According to PBE+D3(BJ), InS3Sc (space group P3m1, trigonal) has a V/N of 23.9 Å^3/atom. According to PBE+D3(BJ), O4Sn3Zn (space group P4mm, tetragonal) (at 6 gigapascals) has an a of 5.262 Å, a unit-cell parameter c of 4.268 Å, a ρ of 6.824 g/cm3, a mean NN distance of 2.084 Å, a min. Zn–1NN distance of 2.028 Å and a distance from zinc to the furthest atom in its first coordination sphere of 2.028 Å.